First-principles data

According to PBE+D3, In3Sr in P6_3/mmc has a density of states within about 0.2 eV of the Fermi energy of 0.607 states/eV per atom.
At the PBEsol level, FeNiB2 in Amm2 (-1% strain applied along the [010] axis) shows a unit-cell edge length a of 3.006 angstrom, a lattice parameter b of 2.823 angstrom, a lattice parameter c of 7.271 angstrom, a crystal density of 7.327 g cm⁻³, a mean nearest-neighbor separation of 1.955 angstrom and a shortest Ni–neighbor distance in the first coordination shell of 2.067 angstrom.
At the PBEsol level, Os2GaP in P21 (remark: doubtful: the gap is so narrow that the bands may be inverted) shows a me* of 1.51 m₀.
According to GW (G₀W₀@PBE), cuprite cuprous oxide has a theoretical band gap Eg of 1.32 eV. Measurements on Cu2O (Pn-3m) find a band gap of 2.1 eV (298 K).